Relaxed structures from a DFT study of V on Pt's site at the top of the slip by 1/6[11-2] on (111) in Pt (Fm-3m)

They can include metastable forms and reference structures, such as a clean host or a free molecule. Learned potentials proposed many of the starting structures, and made any amorphous part.

A guest at one site (Pt119V, net moment 2.1 μB), relaxed in r2SCAN with the slip held:
120
Lattice="8.3613 -4.8274 0 0 9.6548 0 -0.1672 1.5126 22.8473" pbc="T T T"
Pt 5.549 -1.601 1.104
Pt 8.334 -1.593 1.093
Pt 6.947 0.822 1.104
Pt 5.602 3.234 1.093
Pt 1.387 5.605 1.105
Pt 4.187 5.605 1.105
Pt 6.988 5.65 1.105
Pt 2.787 8.013 1.093
Pt 0.025 8.054 1.104
Pt 1.425 0.823 1.15
Pt 4.15 0.823 1.15
Pt 2.787 3.184 1.152
Pt 4.155 -0.76 3.367
Pt 6.969 -0.805 3.369
Pt 0.054 1.609 3.368
V 2.787 1.607 3.365
Pt 5.52 1.609 3.367
Pt 1.42 3.979 3.369
Pt 4.153 3.978 3.369
Pt 6.966 4.023 3.369
Pt -0.001 6.437 3.369
Pt 2.787 6.438 3.37
Pt 5.576 6.437 3.37
Pt 1.419 8.895 3.367
Pt 6.991 -2.432 5.63
Pt 2.787 0.035 5.58
Pt 5.602 -0.016 5.64
Pt 1.426 2.394 5.581
Pt 4.148 2.395 5.581
Pt 6.944 2.395 5.63
Pt 0.028 4.819 5.631
Pt 5.546 4.819 5.631
Pt 2.787 4.86 5.642
Pt 1.387 7.269 5.63
Pt 4.188 7.27 5.63
Pt -0.028 9.638 5.641
Pt 5.585 -1.613 7.908
Pt 1.392 0.803 7.874
Pt 4.183 0.803 7.874
Pt 6.976 0.798 7.909
Pt 0.007 3.216 7.901
Pt 2.787 3.221 7.876
Pt 5.566 3.215 7.901
Pt 1.395 5.643 7.911
Pt 4.178 5.643 7.91
Pt 6.959 5.625 7.91
Pt -0.012 8.042 7.909
Pt 2.788 8.052 7.899
Pt 4.173 -0.806 10.197
Pt 6.953 -0.797 10.219
Pt 0.003 1.615 10.199
Pt 2.787 1.609 10.18
Pt 5.572 1.616 10.199
Pt 1.388 4.018 10.202
Pt 4.187 4.019 10.202
Pt 6.982 4.031 10.219
Pt 0 6.436 10.21
Pt 2.787 6.421 10.221
Pt 5.574 6.436 10.21
Pt 1.4 8.849 10.197
Pt 5.406 -1.704 12.545
Pt 8.195 -1.706 12.548
Pt 1.227 0.708 12.537
Pt 4.013 0.709 12.535
Pt 6.8 0.71 12.548
Pt 2.621 3.12 12.541
Pt 5.406 3.122 12.547
Pt 8.195 3.123 12.547
Pt 6.8 5.538 12.549
Pt 2.62 7.948 12.545
Pt 1.226 5.533 12.55
Pt 4.013 5.533 12.552
Pt 8.196 -3.316 14.847
Pt 4.014 -0.9 14.843
Pt 6.802 -0.902 14.846
Pt 2.62 1.513 14.846
Pt 5.405 1.512 14.846
Pt 8.194 1.513 14.847
Pt 6.798 3.926 14.847
Pt 2.619 6.341 14.85
Pt 5.407 6.34 14.847
Pt 1.226 8.755 14.843
Pt 1.227 3.926 14.852
Pt 4.012 3.926 14.851
Pt 6.801 -2.51 17.115
Pt 2.62 -0.092 17.115
Pt 5.405 -0.097 17.113
Pt 8.197 -0.098 17.118
Pt 1.227 2.318 17.124
Pt 4.013 2.318 17.124
Pt 6.8 2.317 17.115
Pt 2.62 4.729 17.125
Pt 5.404 4.729 17.118
Pt 8.196 4.731 17.114
Pt 1.226 7.144 17.115
Pt 4.014 7.144 17.115
Pt 5.406 -1.706 19.386
Pt 8.196 -1.708 19.399
Pt 1.226 0.712 19.397
Pt 4.014 0.712 19.397
Pt 6.805 0.705 19.379
Pt 2.62 3.122 19.414
Pt 5.405 3.12 19.399
Pt 8.194 3.122 19.386
Pt 1.229 5.534 19.399
Pt 4.01 5.534 19.399
Pt 6.796 5.532 19.38
Pt 2.62 7.956 19.379
Pt 8.197 -3.313 21.673
Pt 4.012 -0.91 21.664
Pt 6.794 -0.895 21.664
Pt 2.62 1.509 21.697
Pt 5.404 1.514 21.673
Pt 8.185 1.517 21.664
Pt 1.225 3.927 21.698
Pt 4.015 3.927 21.698
Pt 6.807 3.933 21.664
Pt 2.62 6.336 21.674
Pt 5.416 6.344 21.664
Pt 1.227 8.744 21.664

A guest at one site (Pt119V), relaxed in r2SCAN with the slip held:
120
Lattice="8.3613 -4.8274 0 0 9.6548 0 -0.1672 1.5126 22.8473" pbc="T T T"
Pt 5.574 -1.608 1.09
Pt 1.396 0.805 1.104
Pt 4.179 0.805 1.105
Pt 6.967 0.805 1.092
Pt 0.004 3.216 1.096
Pt 2.787 3.216 1.109
Pt 5.569 3.216 1.097
Pt 1.394 5.632 1.093
Pt 4.18 5.631 1.093
Pt 6.968 5.632 1.091
Pt 0.001 8.047 1.09
Pt 2.787 8.05 1.091
Pt 4.181 -0.802 3.382
Pt 6.973 -0.807 3.36
Pt 0.004 1.607 3.381
Pt 2.788 1.608 3.406
Pt 5.571 1.607 3.385
Pt 1.397 4.022 3.385
Pt 4.177 4.021 3.386
Pt 6.962 4.021 3.359
Pt -0.001 6.438 3.363
Pt 2.787 6.442 3.359
Pt 5.574 6.436 3.363
Pt 1.394 8.854 3.38
Pt 6.96 -2.405 5.638
Pt 6.975 2.424 5.641
Pt -0.012 4.831 5.64
Pt 5.585 4.83 5.642
Pt 1.397 7.23 5.637
Pt 4.178 7.228 5.639
Pt 2.788 -0.002 5.687
Pt 5.564 0.007 5.657
Pt 1.393 2.414 5.689
Pt 4.182 2.413 5.693
Pt 2.787 4.813 5.659
Pt 0.01 9.662 5.653
Pt 5.548 -1.602 7.913
Pt 6.945 0.826 7.917
Pt -0.031 3.237 7.913
Pt 5.604 3.236 7.923
Pt 1.386 5.605 7.913
Pt 4.188 5.601 7.918
Pt 6.989 5.651 7.913
Pt 2.787 8.009 7.911
Pt 0.026 8.054 7.912
Pt 1.426 0.823 7.993
Pt 4.149 0.826 7.998
Pt 2.79 3.181 7.999
Pt 4.152 -0.768 10.205
Pt 6.959 -0.794 10.204
Pt 0.054 1.625 10.208
V 2.759 1.596 10.221
Pt 5.517 1.618 10.227
Pt 1.41 3.979 10.209
Pt 4.159 3.966 10.229
Pt 6.985 4.032 10.204
Pt 0.006 6.438 10.194
Pt 2.793 6.424 10.203
Pt 5.576 6.439 10.195
Pt 1.437 8.89 10.206
Pt 5.387 -1.704 12.531
Pt 8.176 -1.707 12.541
Pt 1.244 0.717 12.495
Pt 4.006 0.729 12.462
Pt 6.799 0.708 12.541
Pt 2.635 3.106 12.465
Pt 8.202 3.119 12.532
Pt 1.217 5.516 12.533
Pt 4.013 5.536 12.542
Pt 6.803 5.543 12.533
Pt 2.61 7.934 12.539
Pt 5.431 3.136 12.555
Pt 8.201 -3.316 14.829
Pt 4.011 -0.896 14.825
Pt 6.8 -0.904 14.84
Pt 2.625 1.514 14.81
Pt 5.402 1.51 14.83
Pt 8.193 1.512 14.842
Pt 1.23 3.921 14.828
Pt 4.008 3.924 14.832
Pt 6.802 3.927 14.843
Pt 2.617 6.341 14.841
Pt 5.406 6.34 14.842
Pt 1.228 8.76 14.828
Pt 6.8 -2.51 17.112
Pt 2.621 -0.096 17.097
Pt 5.404 -0.097 17.102
Pt 8.19 -0.095 17.116
Pt 1.227 2.319 17.101
Pt 4.013 2.318 17.102
Pt 6.801 2.318 17.115
Pt 2.619 4.729 17.107
Pt 5.409 4.731 17.117
Pt 8.198 4.732 17.103
Pt 1.226 7.144 17.111
Pt 4.013 7.141 17.114
Pt 5.406 -1.705 19.384
Pt 8.195 -1.706 19.386
Pt 1.229 0.709 19.377
Pt 4.011 0.709 19.378
Pt 6.797 0.709 19.386
Pt 2.619 3.121 19.386
Pt 5.405 3.121 19.387
Pt 8.196 3.123 19.384
Pt 1.227 5.534 19.389
Pt 4.013 5.533 19.39
Pt 6.804 5.536 19.386
Pt 2.62 7.948 19.382
Pt 8.195 -3.315 21.661
Pt 4.013 -0.901 21.658
Pt 6.801 -0.901 21.661
Pt 2.62 1.512 21.665
Pt 5.406 1.513 21.662
Pt 8.195 1.513 21.663
Pt 1.227 3.926 21.67
Pt 4.013 3.926 21.67
Pt 6.8 3.926 21.662
Pt 2.62 6.339 21.666
Pt 5.407 6.34 21.663
Pt 1.226 8.754 21.657

A guest at one site (Pt119V, net moment 2.2 μB), relaxed in r2SCAN with the slip held:
120
Lattice="8.3613 -4.8274 0 0 9.6548 0 -0.1672 1.5126 22.8473" pbc="T T T"
Pt 5.581 -1.612 1.084
Pt 1.394 0.803 1.124
Pt 4.178 0.802 1.104
Pt 6.968 0.805 1.09
Pt 0.004 3.217 1.106
Pt 2.783 3.216 1.106
Pt 5.568 3.215 1.084
Pt 1.394 5.639 1.084
Pt 4.18 5.633 1.091
Pt 6.971 5.63 1.105
Pt -0.001 8.049 1.103
Pt 2.788 8.049 1.103
Pt 4.176 -0.802 3.378
Pt 6.957 -0.801 3.369
Pt -0.001 1.61 3.409
Pt 2.789 1.61 3.409
Pt 5.582 1.616 3.369
Pt 1.393 4.017 3.38
Pt 4.191 4.027 3.369
Pt 6.973 4.026 3.378
Pt 0.001 6.427 3.367
Pt 2.784 6.426 3.368
Pt 5.567 6.443 3.369
Pt 1.394 8.848 3.408
Pt 6.938 -2.397 5.644
Pt 4.21 2.431 5.644
Pt 6.999 2.425 5.649
Pt -0.008 4.797 5.649
Pt 1.394 7.207 5.642
Pt 4.15 7.25 5.649
Pt 2.754 0.019 5.706
Pt 5.548 0.021 5.651
Pt 1.393 2.376 5.709
Pt 2.793 4.794 5.65
Pt 5.6 4.848 5.65
Pt 0.034 9.676 5.707
Pt 5.565 -1.604 7.905
V 1.401 0.806 7.948
Pt 4.127 0.808 7.915
Pt 6.967 0.804 7.897
Pt 0.02 3.172 7.915
Pt 2.764 3.172 7.916
Pt 5.582 3.223 7.904
Pt 1.393 5.622 7.903
Pt 4.181 5.632 7.897
Pt 7.021 5.637 7.914
Pt 0.029 8.088 7.913
Pt 2.757 8.087 7.913
Pt 4.201 -0.816 10.211
Pt 6.989 -0.816 10.192
Pt 0.019 1.591 10.163
Pt 2.78 1.606 10.166
Pt 5.567 1.592 10.188
Pt 1.394 4.047 10.212
Pt 4.162 4.025 10.19
Pt 6.943 4.007 10.213
Pt 5.584 6.422 10.19
Pt -0.008 6.451 10.19
Pt 2.788 6.46 10.191
Pt 1.386 8.877 10.16
Pt 5.409 -1.705 12.54
Pt 8.194 -1.7 12.541
Pt 1.221 0.705 12.525
Pt 4.009 0.708 12.533
Pt 6.801 0.709 12.532
Pt 2.618 3.118 12.537
Pt 5.406 3.121 12.532
Pt 8.197 3.12 12.54
Pt 1.229 5.537 12.542
Pt 4.014 5.534 12.533
Pt 6.799 5.538 12.54
Pt 2.625 7.948 12.538
Pt 8.196 -3.315 14.839
Pt 4.014 -0.9 14.843
Pt 6.801 -0.901 14.843
Pt 2.617 1.512 14.837
Pt 5.404 1.512 14.836
Pt 8.194 1.513 14.841
Pt 1.227 3.926 14.848
Pt 4.012 3.925 14.838
Pt 6.8 3.926 14.839
Pt 2.621 6.34 14.842
Pt 5.409 6.341 14.84
Pt 1.227 8.754 14.836
Pt 6.802 -2.51 17.115
Pt 2.619 -0.096 17.109
Pt 5.407 -0.097 17.111
Pt 8.194 -0.095 17.116
Pt 1.226 2.318 17.116
Pt 4.012 2.317 17.112
Pt 6.799 2.316 17.108
Pt 2.621 4.732 17.115
Pt 5.407 4.729 17.11
Pt 8.194 4.731 17.109
Pt 1.226 7.145 17.111
Pt 4.016 7.143 17.111
Pt 5.407 -1.706 19.386
Pt 8.194 -1.706 19.394
Pt 1.226 0.708 19.389
Pt 4.013 0.708 19.385
Pt 6.8 0.708 19.385
Pt 2.62 3.122 19.392
Pt 5.407 3.121 19.385
Pt 8.194 3.122 19.382
Pt 1.227 5.535 19.389
Pt 4.014 5.536 19.385
Pt 6.801 5.535 19.386
Pt 2.619 7.949 19.383
Pt 8.195 -3.314 21.673
Pt 4.012 -0.901 21.661
Pt 6.803 -0.902 21.666
Pt 2.619 1.513 21.672
Pt 5.406 1.513 21.662
Pt 8.194 1.512 21.662
Pt 1.227 3.924 21.675
Pt 4.011 3.925 21.665
Pt 6.802 3.927 21.66
Pt 2.62 6.339 21.662
Pt 5.408 6.341 21.663
Pt 1.226 8.757 21.662

A guest at one site (Pt119V, net moment 2.1 μB), relaxed in r2SCAN with the slip held:
120
Lattice="8.3613 -4.8274 0 0 9.6548 0 -0.1672 1.5126 22.8473" pbc="T T T"
Pt 5.568 -1.603 1.094
Pt 1.393 0.802 1.126
Pt 4.179 0.807 1.101
Pt 6.96 0.808 1.094
Pt -0.001 3.219 1.128
Pt 2.789 3.219 1.128
Pt 5.581 3.224 1.094
Pt 1.394 5.629 1.104
Pt 4.188 5.636 1.095
Pt 6.97 5.634 1.102
Pt 0 8.037 1.094
Pt 2.786 8.037 1.093
Pt 4.155 -0.796 3.38
Pt 6.941 -0.789 3.369
Pt 0.031 1.627 3.426
Pt 2.756 1.627 3.425
Pt 5.553 1.627 3.38
Pt 1.394 3.987 3.428
Pt 4.207 4.039 3.371
Pt 6.993 4.032 3.381
Pt -0.006 6.41 3.381
Pt 2.793 6.41 3.381
Pt 5.595 6.455 3.381
Pt 1.393 8.818 3.369
Pt 7.022 -2.413 5.641
Pt 2.76 0.046 5.64
Pt 5.574 0 5.641
Pt 4.127 2.414 5.641
Pt 6.967 2.414 5.642
Pt 0.026 4.781 5.642
Pt 2.761 4.782 5.643
Pt 5.575 4.828 5.642
Pt 1.393 7.24 5.642
Pt 4.182 7.242 5.642
Pt 0.027 9.7 5.641
V 1.393 2.414 5.653
Pt 5.595 -1.626 7.897
Pt 1.396 0.839 7.853
Pt 4.207 0.789 7.908
Pt 6.992 0.797 7.898
Pt 0.032 3.202 7.856
Pt 2.756 3.2 7.858
Pt 5.553 3.201 7.899
Pt 4.154 5.624 7.9
Pt 6.941 5.617 7.909
Pt 1.393 5.662 7.91
Pt -0.006 8.071 7.898
Pt 2.793 8.07 7.897
Pt 4.174 -0.808 10.207
Pt 6.956 -0.804 10.2
Pt 0.002 1.61 10.173
Pt 2.789 1.612 10.175
Pt 5.575 1.608 10.209
Pt 1.396 4.025 10.178
Pt 4.197 4.032 10.201
Pt 6.972 4.02 10.207
Pt -0.005 6.433 10.21
Pt 2.787 6.437 10.21
Pt 5.575 6.44 10.208
Pt 1.388 8.841 10.199
Pt 5.405 -1.703 12.547
Pt 8.193 -1.706 12.53
Pt 1.227 0.707 12.528
Pt 4.01 0.713 12.535
Pt 2.618 3.119 12.528
Pt 5.407 3.125 12.547
Pt 8.195 3.12 12.548
Pt 1.227 5.529 12.541
Pt 4.014 5.534 12.549
Pt 6.804 5.538 12.539
Pt 6.8 0.711 12.551
Pt 2.623 7.946 12.55
Pt 8.195 -3.315 14.838
Pt 4.017 -0.899 14.845
Pt 6.806 -0.903 14.845
Pt 2.619 1.513 14.837
Pt 5.407 1.511 14.845
Pt 8.196 1.514 14.849
Pt 1.226 3.926 14.843
Pt 4.008 3.924 14.844
Pt 6.798 3.927 14.844
Pt 2.618 6.341 14.849
Pt 5.407 6.338 14.845
Pt 1.226 8.757 14.842
Pt 6.802 -2.511 17.114
Pt 2.62 -0.096 17.111
Pt 5.408 -0.097 17.114
Pt 8.194 -0.096 17.121
Pt 1.226 2.318 17.114
Pt 4.013 2.316 17.113
Pt 6.8 2.317 17.115
Pt 2.62 4.731 17.12
Pt 5.406 4.73 17.114
Pt 8.194 4.731 17.111
Pt 1.226 7.146 17.117
Pt 4.014 7.144 17.116
Pt 5.408 -1.705 19.387
Pt 8.195 -1.705 19.396
Pt 1.226 0.712 19.386
Pt 4.011 0.708 19.385
Pt 6.802 0.707 19.39
Pt 2.619 3.122 19.396
Pt 5.406 3.122 19.387
Pt 8.194 3.121 19.387
Pt 1.226 5.534 19.397
Pt 4.012 5.534 19.39
Pt 6.802 5.535 19.386
Pt 2.62 7.948 19.387
Pt 8.193 -3.311 21.673
Pt 4.013 -0.901 21.662
Pt 6.803 -0.903 21.674
Pt 2.621 1.516 21.673
Pt 5.413 1.509 21.655
Pt 8.198 1.511 21.675
Pt 1.226 3.926 21.69
Pt 4.011 3.924 21.674
Pt 6.801 3.927 21.662
Pt 2.616 6.339 21.675
Pt 5.401 6.337 21.656
Pt 1.226 8.76 21.654

A guest at one site (Pt119V, net moment 2.2 μB), relaxed in r2SCAN with the slip held:
120
Lattice="8.3613 -4.8274 0 0 9.6548 0 -0.1672 1.5126 22.8473" pbc="T T T"
Pt 5.575 -1.61 1.093
V 1.394 0.809 1.092
Pt 4.128 0.804 1.092
Pt 6.967 0.804 1.093
Pt 0.026 3.173 1.094
Pt 2.761 3.174 1.094
Pt 5.574 3.218 1.093
Pt 1.393 5.632 1.094
Pt 4.181 5.632 1.093
Pt 7.021 5.631 1.093
Pt 0.026 8.09 1.091
Pt 2.761 8.09 1.091
Pt 0.031 1.59 3.31
Pt 2.756 1.59 3.309
Pt 1.393 8.885 3.308
Pt 4.208 -0.82 3.368
Pt 6.995 -0.813 3.358
Pt 5.553 1.591 3.357
Pt 4.154 4.015 3.357
Pt 6.94 4.006 3.368
Pt 1.394 4.055 3.368
Pt 5.596 6.418 3.357
Pt -0.007 6.464 3.357
Pt 2.794 6.465 3.357
Pt 6.974 -2.416 5.631
Pt 2.788 -0.001 5.606
Pt 5.581 -0.006 5.64
Pt 1.393 2.416 5.607
Pt 4.175 2.411 5.63
Pt 6.957 2.41 5.64
Pt 0.002 4.837 5.641
Pt 2.786 4.838 5.641
Pt 5.567 4.821 5.64
Pt 1.394 7.246 5.63
Pt 4.192 7.238 5.64
Pt -0.001 9.653 5.606
Pt 5.569 -1.606 7.918
Pt 1.394 0.805 7.884
Pt 4.177 0.807 7.898
Pt 6.967 0.804 7.911
Pt 0 3.215 7.901
Pt 2.787 3.215 7.9
Pt 5.579 3.222 7.917
Pt 1.393 5.626 7.918
Pt 4.181 5.632 7.911
Pt 6.972 5.634 7.9
Pt 0.004 8.047 7.898
Pt 2.784 8.047 7.898
Pt 4.177 -0.802 10.207
Pt 6.966 -0.806 10.212
Pt 0 1.609 10.205
Pt 2.788 1.61 10.203
Pt 5.576 1.61 10.208
Pt 1.395 4.019 10.212
Pt 4.182 4.023 10.211
Pt 6.971 4.023 10.207
Pt 0.001 6.435 10.209
Pt 2.785 6.435 10.208
Pt 5.573 6.437 10.209
Pt 1.393 8.853 10.2
Pt 5.408 -1.706 12.547
Pt 1.226 0.707 12.548
Pt 4.014 0.707 12.544
Pt 6.802 0.709 12.548
Pt 5.406 3.122 12.547
Pt 8.194 3.123 12.544
Pt 4.013 5.536 12.548
Pt 6.799 5.535 12.546
Pt 2.62 7.95 12.542
Pt 8.195 -1.706 12.552
Pt 2.619 3.121 12.551
Pt 1.227 5.536 12.551
Pt 4.013 -0.901 14.845
Pt 6.804 -0.903 14.849
Pt 5.405 1.513 14.846
Pt 8.193 1.513 14.847
Pt 4.009 3.924 14.848
Pt 6.801 3.926 14.846
Pt 2.621 6.34 14.847
Pt 5.409 6.34 14.847
Pt 1.227 8.757 14.847
Pt 8.196 -3.315 14.856
Pt 2.618 1.512 14.855
Pt 1.226 3.925 14.858
Pt 6.803 -2.512 17.127
Pt 2.62 -0.093 17.126
Pt 5.412 -0.101 17.107
Pt 8.197 -0.098 17.127
Pt 1.226 2.318 17.143
Pt 4.011 2.315 17.126
Pt 6.8 2.317 17.114
Pt 2.617 4.73 17.127
Pt 5.402 4.727 17.107
Pt 8.194 4.735 17.126
Pt 4.013 7.144 17.114
Pt 1.226 7.151 17.107
Pt 5.4 -1.7 19.389
Pt 8.193 -1.705 19.423
Pt 1.226 0.706 19.422
Pt 4.01 0.711 19.397
Pt 6.791 0.712 19.388
Pt 2.622 3.123 19.423
Pt 5.414 3.128 19.388
Pt 8.195 3.112 19.388
Pt 1.226 5.531 19.398
Pt 4.023 5.539 19.388
Pt 6.804 5.538 19.398
Pt 2.618 7.94 19.388
Pt 3.989 -0.892 21.675
Pt 6.774 -0.885 21.664
Pt -0.137 1.53 21.721
Pt 2.589 1.53 21.721
Pt 5.387 1.531 21.675
Pt 8.188 1.486 21.675
Pt 1.226 3.891 21.723
Pt 4.04 3.943 21.664
Pt 6.826 3.935 21.675
Pt 2.626 6.313 21.675
Pt 5.427 6.359 21.675
Pt 1.226 8.721 21.664
